Computed values

Calculations on a sheet of CdCl2 with PBE yield an ionisation energy of 8.03 eV.

With PBEsol, we obtain for TaNb2C3 (P-6m2, hexagonal) a calculated density of 8.632 g cm⁻³, a mean NN distance of 2.129 Å, a lattice constant a of 3.687 Å, a lattice constant c of 13.16 Å and an average C-site bond length (4 nearest neighbors) of 2.144 Å.

Calculations on Pt3Cd3Ga2 (Pmm2, orthorhombic) (at 4 GPa) with PET-MAD-S 1.6 (machine-learned potential) yield an atomic volume of 16.5 Å3/atom.

Calculations on a 2D form of BiSbS3 with PBEsol yield an electron affinity χ of 5.23 eV.

With LDA (VWN), we obtain for VTiC2 (P-6m2, hexagonal) a DOS within ~0.2 eV of EF of 0.352 states/eV per atom and a mean carrier speed at the Fermi energy of 4.248 10⁵ m/s.

With EAM (force field), we obtain for Fe3PtNi8 (Pmmm, orthorhombic) (-3% biaxial strain in the (100) plane) an atomic volume of 11.0 Å3/atom.

With PBEsol, we obtain for monoclinic CsHSO4 an electron effective mass of 0.49 mₑ.

With HSE06@PBE, we obtain for CdS (P63mc, hexagonal) (on the lattice of CdSe) a calculated band gap Eg of 1.61 eV. In the lab, unstrained CdS (P63mc) shows a band gap of 2.42 eV (bulk).

With LDA, we obtain for Mg2CdWTe6 (Pmmn) (remark: doubtful: it includes the strain energy of another functional's geometry) an energy difference ΔE with respect to the Imm2 phase of -43.49 meV/atom.

Calculations on Nb8Al2C3N3 (P-3m1, trigonal) with PBE yield a heat of formation of -0.76 eV/atom.

With HSE06@PBE, we obtain for SnHgS2 (R3m, rhombohedral) a calculated band gap Eg of 0.99 eV.

Calculations on GeHf5N8 (I-4, tetragonal) with mBJ yield a calculated min. direct gap of 3.036 eV.